Relaxed structures from a DFT study of Mg on Si's site next to Si on C's site in SiC (P63mc)

They can include metastable forms and reference structures, such as a clean host or a free molecule. Learned potentials proposed many of the starting structures, and made any amorphous part.

A periodic cell (C79MgSi80, charge -1, net moment 1 μB), relaxed in HSE06:
160
Lattice="-6.1558 10.6622 0 7.6948 -2.6655 -10.0772 -12.3116 -5.3311 0" pbc="T T T"
Si -3.08 5.329 -8.348
C -6.149 -5.295 -8.188
C -3.115 -5.327 -8.189
C -7.694 -2.673 -8.187
C -4.613 -2.656 -8.191
C -1.544 -2.665 -8.189
C 1.497 -2.599 -8.193
C 4.666 -2.587 -8.192
C -9.197 -0.004 -8.19
C -6.161 -0.034 -8.189
C -3.075 0 -8.188
C 0.001 0.001 -8.19
C 3.075 0.005 -8.192
C -4.662 2.586 -8.196
C -1.498 2.599 -8.193
C -10.77 2.669 -8.189
C -7.704 2.659 -8.193
C 1.548 2.665 -8.19
C -6.249 5.331 -8.197
C 0.094 5.336 -8.19
Si -4.634 -6.216 -7.56
Si -3.085 -3.55 -7.557
Si -0.004 -3.555 -7.562
Si -6.144 -3.537 -7.551
Si -7.685 -0.903 -7.556
Si -4.61 -0.89 -7.555
Si -1.536 -0.887 -7.563
Si 1.52 -0.861 -7.558
Si 4.637 -0.844 -7.563
Si -6.18 1.732 -7.566
Si 0.017 1.749 -7.559
Si -9.235 1.773 -7.562
Si -3.077 1.777 -7.561
Si 3.079 1.774 -7.564
Si -7.747 4.442 -7.566
Si 1.592 4.444 -7.559
Si 0.006 7.113 -7.556
Si -4.821 4.325 -7.526
Si -1.338 4.334 -7.522
Si -3.074 7.335 -7.524
C -7.697 -6.21 -5.669
C -9.237 -3.557 -5.671
C -3.081 -3.551 -5.657
C -6.149 -3.546 -5.653
C -10.759 -0.89 -5.661
C -7.692 -0.893 -5.663
C -4.613 -0.889 -5.656
C -1.536 -0.887 -5.668
C 1.536 -0.882 -5.66
C -12.312 1.778 -5.659
C -9.236 1.774 -5.664
C -6.164 1.771 -5.673
C -3.077 1.788 -5.668
C 0.005 1.773 -5.661
C -10.779 4.443 -5.666
C -7.704 4.438 -5.673
C -6.148 7.103 -5.668
C -4.649 4.424 -5.641
C -1.505 4.429 -5.638
C -3.076 7.143 -5.64
Si -1.53 -2.668 -5.051
Si -3.078 5.331 -5.082
Si -6.162 -5.33 -5.045
Si -7.702 -2.67 -5.046
Si -4.613 -2.661 -5.001
Si -12.294 0.002 -5.027
Si -9.227 -0.001 -5.034
Si -6.156 0.003 -5.046
Si -3.074 0.011 -5.05
Si -0.001 0 -5.033
Si 3.076 0.002 -5.039
Si -13.843 2.678 -5.03
Si -10.773 2.667 -5.038
Si -7.698 2.664 -5.043
Si -4.626 2.653 -5.031
Si -1.532 2.658 -5.028
Si 1.541 2.664 -5.039
Si -9.234 5.328 -5.048
Si -6.171 5.33 -5.031
Si -4.621 8.006 -5.028
C -9.237 -5.333 -3.151
C -10.781 -2.666 -3.153
C -7.721 -2.675 -3.174
C -6.159 0.021 -3.174
C -3.071 0.027 -3.175
C -7.693 2.667 -3.158
C -12.331 5.316 -3.172
C -9.217 5.319 -3.175
C -3.079 5.329 -3.175
C -7.668 7.99 -3.176
C -4.614 -2.663 -3.087
C -12.304 0.006 -3.145
C -9.231 0.001 -3.147
C -0.001 0 -3.145
C -13.847 2.663 -3.148
C -10.769 2.668 -3.149
C -4.619 2.662 -3.147
C -1.538 2.669 -3.147
C -6.159 5.332 -3.146
C -4.612 7.998 -3.146
Si -10.775 -4.442 -2.516
Si -7.697 -4.444 -2.521
Si -12.314 -1.772 -2.518
Si -9.247 -1.778 -2.513
Si -6.232 -1.736 -2.532
Si -2.997 -1.73 -2.534
Si -13.854 0.884 -2.527
Si -10.768 0.893 -2.512
Si -7.695 0.896 -2.513
Si -4.616 0.885 -2.519
Si -1.534 0.9 -2.508
Si -12.314 3.546 -2.51
Si -15.384 3.553 -2.518
Si -9.226 3.551 -2.514
Si -6.157 3.554 -2.519
Si -3.081 3.556 -2.526
Si -10.774 6.135 -2.531
Si -7.696 6.223 -2.52
Si -4.614 6.218 -2.525
Si -6.144 8.885 -2.509
C -6.379 -1.656 -0.702
C -2.846 -1.643 -0.704
C -10.777 5.969 -0.701
Mg -10.766 8.003 -0.672
C -10.771 -4.439 -0.624
C -12.321 -1.759 -0.628
C -9.288 -1.779 -0.624
C -13.861 0.871 -0.631
C -10.774 0.893 -0.622
C -7.71 0.92 -0.624
C -4.616 0.884 -0.627
C -1.513 0.939 -0.619
C -12.334 3.509 -0.623
C -9.211 3.529 -0.625
C -15.371 3.551 -0.626
C -6.154 3.556 -0.625
C -3.085 3.554 -0.63
C -13.852 6.218 -0.629
C -7.694 6.225 -0.627
C -4.611 6.218 -0.628
C -6.099 8.884 -0.62
Si -12.308 -5.328 -0.005
Si -10.8 -2.661 -0.002
Si -7.731 -2.65 -0.018
Si -13.847 -2.639 -0.002
Si -12.311 0.008 -0.005
Si -9.236 0.001 -0.006
Si -6.184 0.011 -0.015
Si -3.042 0.022 -0.014
Si -13.853 2.64 -0.003
Si -16.899 2.665 -0.003
Si -10.768 2.668 -0.005
Si -7.695 2.666 -0.002
Si -4.62 2.66 -0.007
Si -15.386 5.332 -0.006
Si -12.314 5.294 -0.017
Si -9.236 5.304 -0.015
Si -6.157 5.335 -0.006
Si -3.082 5.322 -0.003
Si -7.656 8.017 -0.013

A periodic cell (C79MgSi80, charge -2), relaxed in HSE06:
160
Lattice="-6.1558 10.6622 0 7.6948 -2.6655 -10.0772 -12.3116 -5.3311 0" pbc="T T T"
Si -3.077 5.331 -8.369
C -6.151 -5.298 -8.187
C -3.112 -5.329 -8.189
C -7.695 -2.672 -8.188
C -4.613 -2.656 -8.194
C -1.541 -2.666 -8.189
C 1.504 -2.608 -8.19
C 4.66 -2.598 -8.187
C -9.2 -0.003 -8.187
C -6.161 -0.031 -8.189
C -3.074 0.002 -8.188
C 0.003 0.002 -8.188
C 3.075 0.003 -8.192
C -4.656 2.598 -8.195
C -1.503 2.609 -8.189
C -10.771 2.668 -8.186
C -7.703 2.66 -8.194
C 1.546 2.666 -8.189
C -6.237 5.33 -8.196
C 0.083 5.336 -8.184
Si -4.633 -6.217 -7.561
Si -3.082 -3.551 -7.562
Si 0.005 -3.559 -7.563
Si -6.145 -3.538 -7.556
Si -7.686 -0.901 -7.557
Si -4.608 -0.887 -7.56
Si -1.535 -0.886 -7.565
Si 1.521 -0.871 -7.559
Si 4.633 -0.856 -7.565
Si -6.172 1.742 -7.569
Si -9.234 1.775 -7.561
Si -3.077 1.787 -7.562
Si 0.009 1.755 -7.559
Si 3.076 1.772 -7.566
Si -7.734 4.444 -7.569
Si 1.581 4.447 -7.559
Si 0 7.109 -7.554
Si -4.782 4.348 -7.504
Si -1.375 4.355 -7.498
Si -3.074 7.293 -7.499
C -7.698 -6.21 -5.671
C -9.24 -3.558 -5.675
C -3.079 -3.552 -5.667
C -6.15 -3.546 -5.662
C -10.757 -0.89 -5.658
C -7.692 -0.893 -5.665
C -4.612 -0.888 -5.665
C -1.537 -0.887 -5.67
C 1.534 -0.883 -5.659
C -12.313 1.777 -5.653
C -9.236 1.775 -5.663
C -6.164 1.773 -5.676
C -3.077 1.792 -5.667
C 0.004 1.771 -5.659
C -10.779 4.443 -5.668
C -7.703 4.438 -5.676
C -6.145 7.101 -5.667
C -4.659 4.419 -5.616
C -1.493 4.422 -5.61
C -3.075 7.157 -5.612
Si -6.165 -5.329 -5.051
Si -7.703 -2.673 -5.052
Si -1.527 -2.672 -5.056
Si -6.153 0.005 -5.052
Si -3.076 0.015 -5.055
Si -9.23 5.329 -5.054
Si -3.077 5.331 -5.088
Si -4.612 -2.661 -5.011
Si -12.293 0 -5.017
Si -9.225 -0.001 -5.033
Si -0.002 -0.001 -5.032
Si 3.074 0 -5.04
Si -13.846 2.681 -5.02
Si -10.774 2.668 -5.036
Si -7.695 2.665 -5.043
Si -4.628 2.655 -5.023
Si -1.53 2.659 -5.019
Si 1.539 2.664 -5.039
Si -6.171 5.327 -5.023
Si -4.62 8.007 -5.019
C -9.24 -5.334 -3.151
C -10.78 -2.666 -3.151
C -7.723 -2.68 -3.186
C -6.155 0.024 -3.186
C -3.074 0.029 -3.186
C -7.692 2.667 -3.156
C -12.335 5.317 -3.184
C -9.212 5.321 -3.187
C -3.078 5.33 -3.17
C -7.669 7.986 -3.187
C -4.615 -2.663 -3.112
C -12.299 0.008 -3.135
C -9.229 0.001 -3.145
C -0.005 -0.002 -3.143
C -13.843 2.666 -3.139
C -10.767 2.671 -3.147
C -4.619 2.659 -3.139
C -1.538 2.664 -3.137
C -6.161 5.334 -3.138
C -4.618 7.999 -3.137
Si -10.777 -4.443 -2.515
Si -7.695 -4.443 -2.526
Si -12.314 -1.773 -2.515
Si -9.24 -1.78 -2.511
Si -6.229 -1.738 -2.546
Si -3.002 -1.733 -2.546
Si -13.854 0.885 -2.523
Si -10.764 0.896 -2.508
Si -7.688 0.893 -2.511
Si -4.615 0.881 -2.52
Si -1.541 0.893 -2.502
Si -15.385 3.552 -2.515
Si -12.31 3.553 -2.505
Si -9.225 3.559 -2.512
Si -6.157 3.554 -2.515
Si -3.081 3.556 -2.523
Si -10.774 6.139 -2.545
Si -7.7 6.226 -2.521
Si -4.614 6.218 -2.522
Si -6.153 8.882 -2.503
C -6.397 -1.646 -0.749
C -2.829 -1.634 -0.748
C -10.777 5.947 -0.748
C -10.773 -4.441 -0.623
C -12.321 -1.759 -0.625
C -9.288 -1.782 -0.622
C -13.862 0.871 -0.627
C -10.77 0.895 -0.619
C -7.704 0.922 -0.621
C -4.615 0.881 -0.627
C -1.516 0.938 -0.614
C -12.334 3.512 -0.618
C -9.207 3.533 -0.622
C -15.372 3.551 -0.623
C -6.154 3.557 -0.622
C -3.086 3.554 -0.626
C -13.851 6.218 -0.633
C -7.697 6.227 -0.627
C -4.612 6.218 -0.624
Mg -10.767 8.001 -0.612
C -6.102 8.881 -0.614
Si -10.798 -2.662 -0.001
Si -13.848 -2.642 0
Si -7.715 -2.647 -0.022
Si -12.309 0.009 -0.005
Si -9.23 0 -0.006
Si -6.178 -0.006 -0.017
Si -3.048 0.005 -0.014
Si 0 0 -0.002
Si -13.851 2.642 -0.002
Si -16.902 2.666 0
Si -10.765 2.674 -0.004
Si -7.694 2.667 0.001
Si -4.621 2.655 -0.006
Si -15.383 5.334 -0.007
Si -12.303 5.307 -0.02
Si -9.247 5.317 -0.017
Si -6.162 5.337 -0.005
Si -3.083 5.322 -0.002
Si -7.674 8.021 -0.013
